DFT results

[r2SCAN+rVV10] α-cristobalite SiO₂(101) surface with 4.9 single silanol groups per nm², band of the scissor of OH2 bonded to La (one mode per cell) at the reacting site after the step La-O-H* + Hf(NMe2)4 → La-O-Hf(NMe2)3* + HNMe2 (earlier: LaCp3 binds at O-H and loses Cp as CpH, then H2O replaces the grafted group's Cp with OH, releasing CpH (twice)), 1.6 nm² surface cell (remark: not checked against measurements; other bonds also changed, which the equation doesn't show; the product may have lower forms): infrared intensity (per cell, field normal to the surface) = 6.7 km/mol
[ωB97X-D3(BJ)] the gas-phase protolysis Ga(C2H5)I2 + HI → GaI3 + C2H6: activation entropy at 298 K and 1 bar (from separated reactants, singlet path) = -154.0 J/(mol K), zero-point contribution to the activation enthalpy (from separated reactants, singlet path) = -0.2 kJ/mol
[rev-vdW-DF2] monolayer InTe isostructural with GaSe, on a monolayer of polar Ga₂Se₃ isostructural with α-In₂Se₃, √3×√3 on 2×2 cells, rotated by 30°, the polar layer strained to fit, the polar layer's dipole away from GaSe-type InTe, which lies on its sixfold side (remark: not checked against measurements): valence band maximum relative to the vacuum above = -5.555 eV, conduction band minimum relative to the vacuum above = -4.934 eV
[RPBE on r2SCAN geometries] Mo₃Si [Pm3̄n], interstitial Al diffusion (remark: not checked against measurements): energy of the true interstitial above the lowest form, where it takes a host atom's site = 0.09 eV
[ωB97M-V/SMD//B3LYP-D4] aqueous cleavage of the Hf-N bond of Hf(NH2)3-NHHf(NH2)3 (a cluster model of a nitrogen-rich nitride of Hf) by HF2⁻, extra explicit waters: 3, etchant: 1 M, path: new group binds to the metal first (remark: this method missed its lab check; the metal has fewer neighbors than in many solids, so may react far more easily than its film; the metal may hold too few waters; ωB97M-V's barriers on metals are below measured ones; forms with a further bridge, which can be much lower, were left out): continuum solvation part of the Gibbs energy barrier at 25 °C = -16.7 kJ/mol, thermal enthalpy part of the Gibbs energy barrier at 25 °C = -1.3 kJ/mol, entropic (-TΔS) part of the Gibbs energy barrier at 25 °C = 2.6 kJ/mol
[PW6B95-D3(BJ)//ωB97X-D3(BJ)] the reactant complex of the gas-phase oxidative addition CuI + N2H4 → Cu(NH2)2I, singlet (remark: not checked against measurements): enthalpy at 298 K relative to the separated reactants = -138.5 kJ/mol
[harmonic transition-state theory on rev-vdW-DF2] reaction MoCp2Cl2* → MoCpCl2* + (Cp)* on Mo(110) precovered with 11.4 H per nm², supercell area of 1.75 nm² (remark: this method missed its lab check on clean surfaces' barriers; an adsorbed state may be short-lived; DFT didn't follow the whole path; may be too fast, as any rise to the separated fragments isn't counted): log10 of the forward rate constant in s⁻¹ (200 °C) = -1.2, log10 of the forward rate constant in s⁻¹ (300 °C) = 1.2, log10 of the forward rate constant in s⁻¹ (400 °C) = 2.8
[HSE06 ΔSCF on r2SCAN+rVV10 geometries] bare (111) surface of cubic bixbyite In₂O₃, C atom (bonded to 3 H and O) of intact adsorbed MeOH, surface coverage 0.56 nm⁻² (remark: not checked against measurements): core-level C 1s binding-energy shift (relative to C bonded to 3 H and O in gaseous MeOH) = -0.49 eV
[PBE0-D3(BJ)/SMD//B3LYP-D4 with no outer waters and a literature proton hydration energy] [Au(C₂H₃N₃)(H₂O)]⁺(aq) = [Au(C₂H₃N₃)(OH)](aq) + H⁺(aq), ligand, in any protonation state: 1,2,4-triazole (remark: the same calculation in ωB97M-V/SMD missed its lab check; the method's mean absolute error on like measurements is 4.1 log units): pKa at 25 °C = 5.0
[r2SCAN+rVV10] clean (111) surface of aluminum, band of the Al-O stretch of O bonded to Al and Mo (mixed with the Mo-O stretch of O bonded to Al and Mo; the lower in wavenumber of 2 such; one mode per cell) at the reacting site after the step MoO2Cl2 → MoO2Cl* + Cl*, 1.1 nm² surface cell (remark: not checked against measurements; this method's intensities are noisy here, and weak ones by twofold or more; the product may have lower forms): infrared intensity (per cell, field normal to the surface) = 0.8 km/mol
[r2SCAN+rVV10] hydroxylated m-HfO₂(1̄11) with 2.3 terminal and 2.3 bridging OH per nm², reaction O-H* + SiMeCl3 → O-SiMeCl2* + HCl (first ligand exchange), cell area 1.31 nm² (remark: not checked against measurements; that state lies past the path's highest saddle): adsorption energy before reaction (negative if bound) = -1.34 eV
[DFT-PBEsol] GaAs(110) fully covered with Ga–OH and As–H groups (one adsorbate per top-layer Ga or As), band of the Ga-O stretch of OH bonded to Ga (5 modes per cell) at the reacting site before the step O-H* + MoO2Cl2 → O-MoO2Cl* + HCl, 1.4 nm² surface cell: harmonic wavenumber (intensity-weighted mean) = 615 cm-1